Ba₆PdAg₅ (Cmmm, no. 65) | r²SCAN+D3(BJ)-ATM | formation enthalpy: -0.27 eV per atom
YBi5Sc2O12 (P1) | r2SCAN | formation enthalpy: -2.23 eV per atom
Ag₃BrI₂ (Imm2, no. 44) | PBEsol | formation enthalpy: -0.36 eV per atom
InAl₄AsSb₂P₂ (Imm2, no. 44) | r²SCAN+D3(BJ) (remark: doubtful: it includes the strain energy of another functional's geometry) | formation enthalpy: -0.40 eV per atom
W₃Mo₃Al₂ (R32, no. 155) | optPBE-vdW (remark: doubtful: it includes the strain energy of another functional's geometry) | formation enthalpy: -0.14 eV per atom
Mg₃Au₂Zn (P4/mmm, no. 123) | OFR2 (remark: doubtful: it includes the strain energy of another functional's geometry) | formation enthalpy: -0.41 eV per atom
BaPd2GeAs (I4/mmm) | PET-OMAD-S (machine-learned potential) | formation enthalpy: -0.75 eV per atom
Cs₂N₃Br (P4/mbm, no. 127) | HSE06 | formation enthalpy: -0.69 eV per atom
Al₈As₃PSb₄ (C2, no. 5) | r2SCAN | formation enthalpy: -0.43 eV per atom
Hf6Zn4InPb (I4/mmm) | PBEsol | formation enthalpy: -0.15 eV per atom
Zr₄Ta₂Si₅ (C2/m, no. 12) | MACE-MPA-0 (machine-learned potential) | formation enthalpy: -0.42 eV per atom
La₂RhSe (R-3m, no. 166) | r2SCAN | formation enthalpy: -1.48 eV per atom
Mg₄Zn₃O₇ (Imm2, no. 44) | MACE-MPA-0+D3(BJ) (machine-learned potential) | formation enthalpy: -2.34 eV per atom
K₂Y₂Si₂SeS₇ (P1, no. 1) | r2SCAN | formation enthalpy: -1.63 eV per atom
MgCu2I4 (I-42m) | r²SCAN+D3(BJ) (remark: doubtful: it includes the strain energy of another functional's geometry) | formation enthalpy: -0.78 eV per atom
Y₃GaSe₂ (Immm, no. 71) | HSE06 (remark: doubtful: it includes the strain energy of another functional's geometry) | formation enthalpy: -1.63 eV per atom